Simulation summary

crystal	space group	theory	calculated onset–gap separation (E_onset − E_gap) [eV]	direct-transition absorption onset at α = 10 × 10⁴ cm⁻¹ [eV]	α at 589 nm (direct transitions only) [per μm]	ideal solar cell efficiency for a 0.5 μm thick absorber with direct absorption only [%]
Sr12Mn6O23	P-1	r2SCAN+U shifted to the HSE06 gap	0.16	2.84	1.1	17.8
monoclinic Tl2CaCeS4	P2/m	r2SCAN+rVV10 shifted to the HSE06 gap	0.81	2.55	2.2	12.7